DFT results

Crystal	Space group	Functional	Shear modulus [GPa]	Young's modulus E [GPa]
YAuO2	R-3m	r2SCAN meta-GGA	28	79